| compound | symmetry | case | functional | remark | result |
|---|---|---|---|---|---|
| amorphous 2:1:3 indium-gallium-zinc oxide | - | O atom (bonded to 1 In and 3 Zn; 2.74 Å from the defect) at two interstitial H from a split H2 (charge 0; as one H on metal and a hydroxyl; the metals nearest to either H are Zn at 1.7 Å, Zn at 1.8 Å, Zn at 2.2 Å, In at 2.6 Å and In at 2.8 Å) | r2SCAN meta-GGA | such values missed their lab check; a learned potential made the glass | quadrupole coupling C_Q of ¹⁷O -2.08 MHz; field-gradient asymmetry η 0.35 |
| 4H-silicon carbide | P6<sub>3</sub>mc, #186 | Mo substitutional on Si, polytype 4H, Si k-site, defect charge +1, spin S = 1/2, no carrier-phonon scattering, N<sub>def</sub> = 1×10²⁰ cm⁻³, orientational average | r2SCAN + T-matrix and Boltzmann transport | this method missed its lab check on dopants that give free carriers; the defect's scattering is probably a little low; leaves out scattering by the defect's spin or reorientation; rough, as its electronic state depends on the k-points | reduction of the lattice thermal conductivity at 300 K 63 %; added thermal resistivity at 300 K 3.9 m K/kW |
| the reaction TiI4* → TiI3* + I* on Al-terminated Al3Ti(110) precovered with 5.7 C2H5 per nm² | - | 1.4 nm² cell | rev-vdW-DF2 | this method missed its lab check on clean surfaces' barriers; the saddle has no imaginary mode on a rigid slab; the program warned about an electronic state; the layer rearranges into a higher form than its reference, and a lower one may exist | activation barrier from the adsorbed reactant 1.03 eV; energy of the transition state relative to the gas-phase reactant 0.55 eV |
| monoclinic zirconia | - | Au substitutional on Zr, charge -2, spin 1/2, about C1 symmetry, nucleus: Zr with 7 O at 2.00 to 2.28 Å, 3.67 Å from the atom with the most spin | HSE06 hybrid DFT | - | net spin on the atom (in its Voronoi cell) 0.007 electrons; net s spin on the atom (in its PAW sphere) 0.001 electrons; net d spin on the atom (in its PAW sphere) 0.005 electrons |
| V_O–2F complex near the interface of a-ZrO<sub>2</sub> on a-Al<sub>2</sub>O<sub>3</sub> | - | a-Al<sub>2</sub>O<sub>3</sub> side of interface 1, d = 0.1 Å | HISS | one site in one model; a metastable level in HSE06; includes a wider rearrangement of the stack; its depth differs with its charge; the same calculation in HSE06 missed its lab check | transition level above valence band of amorphous ZrO2 (+1/0) 1.17 eV |
| rutile (titanium dioxide) | - | Y substitutional on Ti, spin-1/2 center with charge 0 and roughly C1 symmetry | PBEsol on HSE06 geometries | - | net spin on all the O atoms 1.10 electrons; net spin on all the Ti atoms -0.10 electrons; net spin on all the Y atoms 0.00 electrons |
| amorphous 1:3:6 indium-gallium-zinc oxide | - | O atom (bonded to 1 Ga and 2 Zn; to 1 In, 1 Ga and 1 Zn without the defect; 1.70 Å from the defect) at an O vacancy (charge +2; the missing O was bonded to 1 Ga and 3 Zn; nearest metals Zn at 2.0 Å, Zn at 2.1 Å, Zn at 2.1 Å, Ga at 2.5 Å and Zn at 3.2 Å) | r2SCAN meta-GGA | such values missed their lab check; a learned potential made the glass | quadrupole coupling C_Q of ¹⁷O -5.40 MHz; field-gradient asymmetry η 0.50 |
| monoclinic HfO2 | P21/c | W on Hf's site next to a vacancy of O, on the O site with 3 Hf neighbours at a mean 2.08 Å, net spin 2 μB at charge 0 and 3 μB at charge -1, in a metastable form at charge 0 | r2SCAN meta-GGA | such energies were too low in their lab check | vertical emission energy if radiative (electron capture at charge 0) 0.13 eV; vertical photoionization energy (electron release from charge -1) 1.99 eV |
| hydroxylated (0001) slab of hexagonal La<sub>2</sub>O<sub>3</sub> (OH coverage: 10.0 nm⁻²) | - | Cl atom (bonded to Mo, and to La of the surface; accepting 2 H bonds from O) of intact adsorbed MoO2Cl2, adsorbed at a surface density of 0.83 × 10¹⁴ per cm² | HSE06 ΔSCF on r2SCAN+rVV10 geometries | its lab check passed, but had no case like this; one of several forms of this termination; the surface is metastable, as it has a lower form; partly dissociated, with a bond stretched by over 18%; a bond of the surface opens; a little less sure, as it converged slowly | core-level Cl 2p3/2 binding energy (from the vacuum level of the adsorbate-free surface, calibrated to one measured line) 201.91 eV |
| MoF5 adsorbed on Si-terminated tetragonal MoSi2(112) precovered with 6.5 CH3 per nm² | - | 1.24 nm² cell | rev-vdW-DF2 | the layer has a lower arrangement that the search missed; may include a further rebuilding of the surface; a rough estimate, and no saddle | energy to press the molecule through the layer, relative to the gas 0.10 eV |
| reaction Ru(C6H6)(tmm)* + O* → Ru(cyclo[CCHCHCHCHCH])(tmm)* + OH* on Ru(0001) precovered with 10.1 O per nm² | - | 1.59 nm² cell, tmm: trimethylenemethane | harmonic transition-state theory on optB88-vdW//rev-vdW-DF2 | the same calculation in rev-vdW-DF2 missed its lab check on clean surfaces' barriers; only an estimate, as no saddle converged; may be too fast, as any rise to the separated fragments isn't counted | log10 of the forward rate constant in s⁻¹ (200 °C, per site at unit coverages) 1.0; log10 of the forward rate constant in s⁻¹ (300 °C, per site at unit coverages) 3.1; log10 of the forward rate constant in s⁻¹ (400 °C, per site at unit coverages) 4.6 |
| amorphous 3:1:1 indium-gallium-zinc oxide | - | In atom (neighbours O at 2.14, 2.16, 2.20, 2.21, 2.26 and 2.27 Å; nearest metal In at 3.04 Å; 3.78 Å from the defect) at an O vacancy holding one H (charge 0; as H on metal; the missing O was bonded to 3 In; nearest metals In at 2.0 Å, In at 2.1 Å, In at 2.1 Å, Ga at 3.5 Å and In at 3.8 Å) | LAK on r2SCAN geometries | not checked against measurements; a learned potential made the glass; it may ionize in a larger cell; the isotropic part lacks core polarization; this form is never the stable one in HSE06 | isotropic ¹¹⁵In hyperfine coupling 94.0 MHz; principal ¹¹⁵In hyperfine value (smallest in size) 92.0 MHz; principal ¹¹⁵In hyperfine value (middle in size) 92.0 MHz; principal ¹¹⁵In hyperfine value (largest in size) 98.0 MHz |
| reaction SiN(C(CH3)(NCH(CH3)2))(CH(CH3)2)* → iPr-amd* + Si* on Ni/Si-terminated NiSi(010) (axes b < a < c) | - | iPr-amd: N,N'-diisopropylacetamidinate | r2SCAN+rVV10//rev-vdW-DF2 | the same calculation in rev-vdW-DF2 missed its lab check; the surface itself rearranges | activation barrier from the adsorbed reactant 0.46 eV |
| initially bare monoclinic WO3(001), after replacing 0.9 O per nm² by 2 Cl each | - | reaction O(surface) + 2 HCl(g) → 2 Cl(surface) + H2O(g), 1.08 nm² cell | r2SCAN+rVV10 | not checked against measurements | mean reaction energy (from zero up to this coverage) -0.43 eV |
| zirconium disilicide | Cmcm, #63 | Mn<sub>i</sub> diffusion, lattice parameters ordered b > a > c | r2SCAN meta-GGA | - | Bader charge of Mn (in the lowest state) -0.67 e; magnetic moment of Mn (in the lowest state) 0 μB; relaxation volume (in the lowest state) 10.5 Å³; shortest Mn-Si distance (in the lowest state) 2.21 Å |
| gas-phase reaction GeCl(OH)<sub>3</sub> + H<sub>2</sub>O → Ge(OH)<sub>4</sub> + HCl | - | - | r2SCAN-D4//ωB97X-D3(BJ) | the same calculation in ωB97M-V missed its lab check on activation energies | activation enthalpy at 298 K (from separated reactants, singlet path) 30.0 kJ/mol |